DFT results

Li3VO4 [Pmn21], (010) surface; DFT-r2SCAN; E$_{surf}$: 0.51 J/m²
Ta2NiPt3 [Pmm2]; DFT-r2SCAN; volume: 15.1 A^3/atom
Ba$_{2}$SrTeO$_{6}$ [I4/m, tetragonal]; r2SCAN+rVV10; E$_{f}$: -2.65 eV per atom
Cs$_{3}$B$_{11}$CH$_{2}$ [I4mm, tetragonal]; r2SCAN+rVV10; volume: 13.2 A^3/atom
zirconia [Pnma, orthorhombic], helium interstitial defect; DFT-r2SCAN; single-atom helium binding energy in the host: -0.40 eV; effective volume of one added helium atom: 1.8 Å^3; net spin moment change of the simulation cell after inserting one helium atom: 0.00 Bohr magnetons
YZr$_{3}$N$_{4}$ [P6$_{3}$mc, hexagonal], (10$\bar{1}$3) facet; DFT-r2SCAN; E$_{surf}$: 2.00 J/m²
CaScHf$_{3}$N$_{5}$ [C2/m, monoclinic]; DFT-PBEsol; mass density: 9.71 g/cm3; energy above the convex hull of competing phases: 25 meV/atom; electronic density of states at the Fermi level N(E$_{F}$): 0.19 per eV per atom
HfTaC [Pnma, orthorhombic], helium interstitial defect; DFT-r2SCAN; single-atom helium binding energy in the host: -2.80 eV; effective volume of one added helium atom: 3.3 Å^3; net spin moment change of the simulation cell after inserting one helium atom: 0.00 Bohr magnetons
Ti2AuB [Cmcm]; DFT-r2SCAN; shear modulus of elasticity: 108 GPa; Young's modulus: 271 GPa
Zn$_{7}$Ni$_{11}$AlCmO$_{32}$ [Cm, monoclinic]; r2SCAN+U; B$_{0}$: 166 GPa
CuHgSiPS2 [P21], (001) surface; DFT-r2SCAN; ionization potential (IP): 5.41 eV
Hf$_{8}$Cd$_{2}$Al$_{2}$N$_{5}$ [P3m1, trigonal]; DFT-r2SCAN; volume: 15.2 A^3/atom